- CaAlNi4 intermetallic [F-43m, no. 216]: DFT-PBEsol wavenumber of the lowest-lying optical phonon at the Brillouin zone centre (negative if imaginary) 122.1 1/cm
- yttrium nickelate (YNiO3) [R-3c, no. 167]: DFT-r2SCAN ΔEf -2.48 eV/atom
- ZrNb2ReS8 (zirconium niobium rhenium sulfide) [P3m1, no. 156], under biaxial strain of -1.6% in the (0001) plane: rVV10 V/N 19.8 Å³/atom
- Cd2K2Po2S [C2/m, no. 12]: DFT-HSE06 density ρ 5.020 g cm⁻³, mean nearest-neighbour distance 2.820 angstrom, lattice parameter along the a axis 14.86 angstrom, unit cell dimension b 4.646 angstrom, length of lattice vector c 8.496 angstrom, lattice angle β of the conventional cell 121.9 °